DFT results

DFT-r2SCAN run on Nb₂N in #162, Ti solute, rich limits set by the pure elements or spontaneous vacancies, ignoring other compounds (remark: this method missed its lab check) finished: equilibrium activation energy of diffusion by Nb vacancies, from its most stable site (Nb-rich) = 6.06 eV, equilibrium activation energy of diffusion by Nb vacancies, from its most stable site (N-rich) = 4.48 eV
PBEsol on r2SCAN geometries run on NbN in #187, Bi solute, rich limits set by the pure elements or spontaneous vacancies, ignoring other compounds (remark: the same calculation in r2SCAN missed its lab check) finished: equilibrium activation energy of diffusion by Nb vacancies, from its most stable site (Nb-rich) = 6.26 eV, equilibrium activation energy of diffusion by Nb vacancies, from its most stable site (N-rich) = 3.60 eV